Calculated properties

At the r²SCAN with HSE06 band edges + a polaron self-interaction correction level, B at the Al position in sapphire (alumina) (dopant-favourable growth limit, (Δμ_B, Δμ_Al) = (-0.16, -1.77) eV with respect to the elements) (remark: not checked against measurements) shows a formation energy at the VBM for charge state +1 of 0.18 eV.

At the r²SCAN+rVV10 level, the band of the Ge-H stretch of GeH bonded to two Si (one mode per cell) at the reacting site after the step Cl* + H* → HCl(g) (with both atoms from the first of two neighbouring top atoms that aren't dimerised (SiH-Cl and GeH-H); each site atom also has an outer H) on Si (001) (2×1 phase, H-capped elsewhere) (simulation cell of 2.4 nm²) (remark: the product may have lower forms) shows a harmonic wavenumber of 2062 1/cm, a 0→1 transition wavenumber (Morse oscillator estimate) of 1982 1/cm and a harmonic wavenumber ν̃ of the deuterated analogue (D instead of H) of 1468 1/cm.

At the RPBE level, SiH₃ on the bare iridium (111) surface (coverage 0.98 per nm², reacted: split into SiH (on Ir) and 2 × H (on Ir), 2 Si-H bonds opened) (remark: the same calculation in r2SCAN+rVV10 missed its lab check; other products may be lower) shows a reactive adsorption energy relative to the gas-phase molecule (negative = exothermic) of -3.86 eV.

According to ωB97M-V on a saddle from the learned potential OrbMol-v2, the exchange reaction Rh(CH₂CHCH₂)(CO)₂(g) + Zn(C₂H₅)₂(g) → Rh(C₂H₅)(CO)₂(g) + Zn(CH₂CHCH₂)(C₂H₅)(g) (remark: not checked against measurements; DFT didn't confirm this saddle) has a singlet TS electronic energy with respect to the isolated reactants of 12.6 kJ/mol.

At the DD-RSH-CAM level, the Na interstitial in monoclinic hafnium oxide (space group P2₁/c, monoclinic) (remark: a lower state may be missing; the carriers may be the host's own; this method missed its lab check on levels) shows a zero-phonon line energy E_ZPL for capture of a hole by the defect with charge 0 of 6.20 eV, a reorganization energy for hole capture by the q = 0 defect of 1.02 eV, an average vibrational quantum for hole capture by a center of charge 0 of 66 meV, a Huang–Rhys factor (lower bound) for hole capture in the 0 charge state of 15.4, a classical nonradiative hole-trapping barrier (defect charge 0 before capture) of 6.55 eV and a peak photon energy emitted if hole capture by the 0 charge state is radiative of 5.18 eV.

According to HSE06 (partly with r²SCAN force constants) + T-matrix and Boltzmann transport, Fe at the C position in 4H-silicon carbide (4H, C k site, charge state +2, 2 unpaired electrons, off-site Fe, free-carrier scattering neglected, directionally averaged) (remark: the same calculation in r2SCAN missed its lab check on dopants that give free carriers; the defect's scattering is probably a little low; leaves out scattering by the defect's spin or reorientation; may not be converged in the phonon mesh; rough, as it's largely extrapolated to long waves; from a small supercell, whose images affect the defect strongly) has a κ_lat(300 K) at a defect concentration of 1×10²¹ cm⁻³ of 67.0 W/(m K).

At the rev-vdW-DF2//r²SCAN+rVV10 level, the reaction Li(hfac)* → Li vacancy + Li(hfac)(g) at a top Li atom (originally bonded to 5 F) on LiF(100) (1.18 nm² cell) (remark: not checked against measurements) shows an energy required for desorption of the etch product of 2.08 eV.

According to HSE06 ΔSCF on r²SCAN+rVV10 geometries, a surface Si atom (bonded to 3 O, and to F of the adsorbate; 1.5 Å below the adsorbate-free surface's top heavy atom) beside reacted HfF4 (split into F2Hf (on O) and 2 × F (on Si)) on dried amorphous SiO2, with strained, exposed Si and 1.4 free OH per nm² (coverage 0.69 per nm²) (remark: its lab check passed, but had no case like this; one small patch, and a learned potential made the glass; the surface is metastable, as it has a lower form; other products may be lower) has an EB(Si 2p3/2) (adsorbate-free surface E_vac = 0, calibrated to one experimental line) of 109.52 eV and a Si 2p3/2 CLS relative to the substrate component of 0.67 eV.

According to harmonic transition-state theory on rev-vdW-DF2, HI(a) → H(a) + I(a) on the (111) face of rhodium precovered with iodine at 6.0 atoms/nm² (A = 1.01 nm²) (remark: this method missed its lab check on clean surfaces' barriers; any barrier to entering the layer is left out; the saddle is mainly another motion than the bond's breaking) has a log10 of the reactive sticking probability at 300 °C, assuming no blocking by the layer of 0.0.

According to PBEsol on HSE06 geometries, the complex formed by O at the N position and a N-site vacancy in aluminum nitride (charge -1, spin 1/2, about Cs symmetry, nucleus: Al with 2 N at 2.01 to 2.02 Å and 1 Al at 2.61 Å, with the most spin) (remark: the isotropic part lacks core polarization) has an isotropic ²⁷Al HFCC of 6.07 MHz and a ²⁷Al anisotropic hyperfine constant b (A∥ = a + 2b) of 16.1 MHz.

According to ωB97M-V//ωB97X-D3(BJ), gaseous ZrCl2(OtBu) (name: (tert-butoxo)dichlorozirconium) has an energy change of the cation on relaxation from the neutral geometry of -0.27 eV and a ΔE_relax (anion, neutral geometry → anion geometry) of -0.08 eV.

At the transition-state theory with Eckart tunneling on PBE0-D3(BJ)//ωB97X-D3(BJ) level, the gas-phase reaction Al(CH3)3 + Si(NH2)4 → Al(NHSi(NH2)3)(CH3)2 + CH4 (second reactant: a molecular model of an amino group; surface modeled: silicon nitride) (remark: not checked against measurements) shows a log10 of the high-pressure-limit rate constant (cm³ molecule⁻¹ s⁻¹) at 100 °C of -15.1, a log10 of the high-pressure-limit rate constant (cm³ molecule⁻¹ s⁻¹) at 200 °C of -15.0, a log10 of the high-pressure-limit rate constant (cm³ molecule⁻¹ s⁻¹) at 300 °C of -14.8 and a log10 of the high-pressure-limit rate constant (cm³ molecule⁻¹ s⁻¹) at 400 °C of -14.7.

At the r²SCAN+rVV10//rev-vdW-DF2 level, the tantalum disilicide (10-11) surface (space group P6₄22, hexagonal) (outer planes as cut: Ta/TaSi/Si/Si at depths of 0.0/0.6/1.1/1.7 Å) (remark: not checked against measurements) shows a surface energy σ (at mid-range chemical potentials) of 3.3 J m-2.

At the r²SCAN+rVV10 level, the reaction GaMe3 → C3H8Ga* + H* (by C-H scission; GaMe3 = trimethylgallium) at a full inhibitor layer of (dimethylamino)trimethylsilane (bound by SiMe3(NMe2) → SiC5H14N* + ½ H2; 2.0 per nm²) on bare Mo(110) surface (supercell area of 1.54 nm²) (remark: not checked against measurements; other bonds change too; the inhibitors move aside, over an unknown barrier) shows a ΔE_rxn (separated reactants → adsorbed products) of -2.08 eV.

At the GGA-PBEsol level, a single Mo adatom on the W(110) surface alloy with 25 at.% Cr in the outermost layer (remark: the added element's arrangement is assumed) shows a d_min(adatom–W) at the saddle point of the lowest-energy hopping path of 2.36 Å, an adatom z coordinate at the saddle point of the easiest hop, with the clean surface's topmost atom at z = 0 of 1.87 Å, a q_Bader(TS), lowest-barrier hop of -0.05 e and an adatom local spin magnetic moment, magnitude, by Hirshfeld analysis at the saddle of the minimum-barrier hop of 0.00 μ_B.

According to HSE06 hybrid DFT, NbSn2 (space group Fddd) (r2SCAN structure, axes a < b < c) has a specific Sharvin conductance, (111) plane of 0.360 ×10¹⁵ S/m².